Calculations on NZr (Fm-3m, #225) (in tension along [111], other stresses relaxed) with r²SCAN yield a Zr-N bond length (most elongated bond of this type) under a tensile strain of 0% of 2.293 Å, a Zr-N bond length (most elongated bond of this type) under a tensile strain of 1% of 2.296 Å, a Zr-N bond length (most elongated bond of this type) under a tensile strain of 2.5% of 2.302 Å, a Zr-N bond length (most elongated bond of this type) under a tensile strain of 5% of 2.312 Å, a Zr-N bond length (most elongated bond of this type) under a tensile strain of 7.5% of 2.323 Å and a Zr-N bond length (most elongated bond of this type) under a tensile strain of 10% of 2.337 Å.